wurtzite AlN with 8.33% In and 8.33% Y on the cation sublattice, single-domain, fully relaxed Al<sub>40</sub>In<sub>4</sub>Y<sub>4</sub>N<sub>48</sub> supercell, one special quasi-random structure by r2SCAN meta-GGA (remark: not checked against measurements) → piezoelectric stress constant e33 1.50 C/m², piezoelectric stress constant e31 -0.61 C/m², piezoelectric stress constant e15 -0.36 C/m², e31,f -1.11 C/m²
a Si dangling bond (backed by three Si) near the interface of SiO2 on Si0.75Ge0.25(001) strained to Si, 0.8 Å into the Si0.75Ge0.25 from interface 2, total charge 0, reaction: Si• + HF → Si-F + H by HSE06 hybrid DFT (remark: one path at one site in one model; the released atom ends up bonded, not free; the products have a lower arrangement; not checked against measurements) → barrier height for the reverse reaction 1.36 eV, reaction energy ΔE<sub>r</sub> (E<sub>FS</sub> − E<sub>IS</sub>) -0.27 eV
Si-O bond breaking by OH⁻ (aqueous, SiO_xN_y cluster model Si(NHSiH<sub>3</sub>)<sub>2</sub>(OH)-OSiH<sub>3</sub>), plus 3 explicit H2O, etchant conc. 1 M, proceeding associatively by r2SCAN-D4/SMD//B3LYP-D4 (remark: this method missed its lab check) → reactant-complex free energy at 25 °C, referenced to the free reactants -4.5 kJ mol⁻¹, free energy of the Si–O bond-forming transition state TS1 relative to the isolated reactants at 25 °C 34.2 kJ mol⁻¹, ΔG<sub>IM</sub> relative to the sum of the isolated reactants (adduct intermediate, T = 25 °C) 3.4 kJ mol⁻¹, Gibbs free energy of TS2 (Si–O bond cleavage) relative to the separated reactants at 25 °C 33.2 kJ mol⁻¹, relative Gibbs energy of the post-reaction complex (25 °C, separated reactants as zero) -13.7 kJ mol⁻¹
amorphous In-Ga-Zn oxide (In:Ga:Zn = 10:1:1), O atom (bonded to 4 In; 3.00 Å from the defect) at an O vacancy holding one H (charge +1; as H on metal; the missing O was bonded to 3 In; nearest metals In at 2.0 Å, In at 2.3 Å, In at 2.4 Å, In at 3.1 Å and In at 3.6 Å) by LAK on r2SCAN geometries (remark: such values missed their lab check; a learned potential made the glass) → nuclear quadrupole coupling constant C_Q of ¹⁷O 3.30 MHz